Calculated properties

Q: What does GGA-PBE give for hexagonal Nd₂Ni₁₂P₇ (P6̄, #174)?
A: The a-axis lattice constant is 9.079 angstrom and the cell length c is 3.744 angstrom.

Task: estimate the DFT-LDA result for epsilon-NbN (P63/mmc) (started as P63/mmc).
Answer: N(E) within ~0.2 eV of EF 0.509 states/eV per atom and energy relative to the WC-type phase 196.7 meV atom⁻¹

Task: estimate the GGA-PBE result for orthorhombic SnWO₅ (Pmn2₁, #31) (ε_biax = -3% in the (001) plane, all other strains zero).
Answer: average nearest-neighbor distance ⟨dNN⟩ 1.874 angstrom, shortest O nearest-neighbour distance 1.775 angstrom and maximum distance from O to its first-shell neighbors 2.091 angstrom

Q: What does GGA-PBE give for a 2D form of SnGeSb₄Te₈ (uniaxially strained by +1% along a shortest lattice vector)?
A: The ionization potential (IP) is 4.8 eV.